| Crystal | Symmetry | Theory | Result |
|---|---|---|---|
| strontium thioindate (SrIn2S4) | I422 | r²SCAN+D3(BJ)-ATM | lowest zone-centre optic mode frequency (negative when imaginary) 53.81 cm⁻¹; mean high-frequency relative permittivity 5.166; direction-averaged n(0) 2.273; ne − no 0.278 |
| N4Ti3W | P3m1 | PET-OMat-S (machine-learned potential) | lowest zone-centre optic mode frequency (negative when imaginary) 62.14 cm⁻¹ |